First-principles data

## Ni<sub>60</sub>Al<sub>15</sub>N<sub>25</sub> as a non-crystalline solid, melt-quenched, begun with parallel moments
r2SCAN on PBEsol geometries results
remark: some light atoms bonded to each other; this functional tends to overestimate metals' moments; a learned potential made the glass
density of states at the Fermi level: 0.52 states/(eV atom)

## ZnTe:Cl (F-43m, N_Cl = 2.8×10²⁰ cm⁻³, 1.56% of Te sites), periodic array of neutral dopants, at the undoped r2SCAN+rVV10 lattice, no spin-orbit coupling
TASK on r2SCAN geometries results
remark: the same calculation in HSE06 missed its lab check
calculated change in the band gap (undoped host with as many electrons in jellium): -0.006 eV